Computed values

compound & case & theory & B-H distance (bond that the reaction breaks) [Å] & B-H Mayer bond order (bond that the reaction breaks) & Nb-H distance (bond that the reaction forms) [Å] & Nb-H Mayer bond order (bond that the reaction forms) & B-N distance (bond that the reaction forms) [Å] & B-N Mayer bond order (bond that the reaction forms) \\
\hline
intermediate of the gas-phase addition Nb((CH3)3CN)(N(CH3)2)3 + BH3 → NbH(BH2NC(CH3)3)(N(CH3)2)3 & S = 0, new bonds formed and old bonds not yet broken & ωB97X-D3(BJ) & 1.26 & 0.71 & 2.12 & 0.28 & 1.56 & 0.65 \\